According to r2SCAN, wurtzite ZnO (P63mc) has an electron Frohlich coupling of 0.740, an electron polaron binding of 52 meV, an electron polaron mass of 0.23 m_e, a hole Frohlich coupling of 2.01, a hole polaron binding of 144 meV and a hole polaron mass of 2.7 m_e.
At the r²SCAN+rVV10 and r²SCAN level, YCuTe2 (P3m1) shows an electron Frohlich coupling of 0.617, an electron polaron binding of 13 meV, an electron polaron mass of 0.57 m_e, a hole Frohlich coupling of 0.535, a hole polaron binding of 12 meV and a hole polaron mass of 0.45 m_e.
At the r²SCAN+rVV10 and r²SCAN level, Bi2Sn2Se5 (P-3m1) shows an electron Frohlich coupling of 0.494, an electron polaron binding of 8.4 meV, an electron polaron mass of 0.20 m_e and a mean longitudinal polar phonon of 17 meV.
At the r2SCAN level, alpha-CdCrO4 shows an electron Frohlich coupling of 4.30, an electron polaron binding of 209 meV, a hole Frohlich coupling of 3.03, a hole polaron binding of 142 meV, a hole polaron mass of 2.8 m_e and a mean longitudinal polar phonon of 45 meV.
According to r2SCAN, glaserite-type K3TmV2O8 has an electron Frohlich coupling of 6.60, a hole Frohlich coupling of 9.49 and a mean longitudinal polar phonon of 37 meV.
At the r2SCAN level, Al3RhS6 (R-3) shows an electron Frohlich coupling of 0.623, an electron polaron binding of 29 meV, an electron polaron mass of 0.84 m_e, a hole Frohlich coupling of 1.10, a hole polaron binding of 52 meV and a mean longitudinal polar phonon of 46 meV.
At the r2SCAN level, BaCaPb (Pnma) shows an electron Frohlich coupling of 0.578, an electron polaron binding of 7.1 meV, an electron polaron mass of 0.35 m_e, a hole Frohlich coupling of 0.760, a hole polaron binding of 9.4 meV and a hole polaron mass of 0.65 m_e.
According to r2SCAN, KHS2O7 (P2_1/c, #14) has an electron Frohlich coupling of 3.96, an electron polaron binding of 192 meV, an electron polaron mass of 1.7 m_e, a hole Frohlich coupling of 24.7 and a mean longitudinal polar phonon of 46 meV.
At the r2SCAN level, Bi3Ga5O12 (Ia-3d, #230) shows an electron Frohlich coupling of 4.12, an electron polaron binding of 220 meV, an electron polaron mass of 5.0 m_e, a hole Frohlich coupling of 4.24, a hole polaron binding of 227 meV and a hole polaron mass of 5.1 m_e.
At the r2SCAN level, TbBS3 (Pna2_1, #33) shows an electron Frohlich coupling of 2.53, an electron polaron binding of 80 meV, an electron polaron mass of 3.2 m_e, a hole Frohlich coupling of 2.91, a hole polaron binding of 92 meV and a hole polaron mass of 5.4 m_e.
According to r2SCAN, IrSbP (P2_1/c, #14) has an electron Frohlich coupling of 0.472, an electron polaron binding of 15 meV, an electron polaron mass of 1.8 m_e and a mean longitudinal polar phonon of 31 meV.
At the r2SCAN level, MgAlO(PO4) (P21/c) shows an electron Frohlich coupling of 2.10, an electron polaron binding of 177 meV, an electron polaron mass of 0.73 m_e and a mean longitudinal polar phonon of 82 meV.
At the r2SCAN level, LiScO2 (I41/amd) shows an electron Frohlich coupling of 2.51, an electron polaron binding of 207 meV, an electron polaron mass of 1.3 m_e and a mean longitudinal polar phonon of 81 meV.
At the r2SCAN level, Sr2TmSbO6 (P2_1/c, #14) shows an electron Frohlich coupling of 2.10, an electron polaron binding of 130 meV, an electron polaron mass of 0.63 m_e and a mean longitudinal polar phonon of 60 meV.
At the r2SCAN level, Sr6ScGa(BO3)6 (R-3, #148) shows an electron Frohlich coupling of 17.1, a hole Frohlich coupling of 12.8 and a mean longitudinal polar phonon of 59 meV.
At the r2SCAN level, RbHSO4 (P2_1/c, #14) shows an electron Frohlich coupling of 4.32, an electron polaron binding of 163 meV, an electron polaron mass of 1.5 m_e and a mean longitudinal polar phonon of 36 meV.